Computed values

| Crystal | Symmetry | System | Theory | Remark | Net spin moment of the cell [μB] | Largest spin moment on one atom [μB] |
|---|---|---|---|---|---|---|
| SiGe₅N₈ | Pm | neutral vacancy on the Ge sublattice (VGe) (site 2 of 5), 28-atom supercell | DFT (PBEsol) | doubtful: the moment doesn't fit the electron count, so bands are partly filled on this k-mesh | 3.671 | 0.697 |